Within r2SCAN, ordered Hf₀.₅Zr₀.₅N (P-6m2) (same cell size and shape as HfTiN₂) is found to have a density of electronic states g(E) within roughly 0.2 eV on either side of the Fermi level of 0.223 states/eV per atom and an average Fermi velocity of 5.156 10⁵ m/s.